Calculated properties

When the (010) surface of Al3CoRhRu (space group No. 38) (8.3 Å thick layer) is calculated with GGA-PBE (remark: doubtful: it includes the strain energy of another functional's geometry), the specific surface energy is 2.35 J/m².

We ran rigid-ion Morse (force field) on the (001) surface of ordered Ge0.5Si0.5O2 (space group No. 5) (12.7 Å thick layer) (remark: doubtful) and found that its specific surface energy is 1.75 J/m².

We ran r²SCAN on the (110) surface of Ti4CN3 (space group P4/mmm) (4.2 Å film) (remark: doubtful: it includes the strain energy of another functional's geometry) and found that its specific surface energy is 1.60 J/m².

We ran PET-OMat-S (machine-learned potential) on the (001) surface of cadmium antimonide (space group No. 61) (8.7 Å thick layer) and found that its specific surface energy is 0.23 J/m².